{"compound": "Ba₄ClFN₂", "space_group": "R3̄m", "method": "r2SCAN+rVV10", "average QTAIM atomic volume of Ba [Å³]": 27.0, "average QTAIM atomic volume of N [Å³]": 20.7, "average QTAIM atomic volume of Cl [Å³]": 32.6, "average QTAIM atomic volume of F [Å³]": 16.5}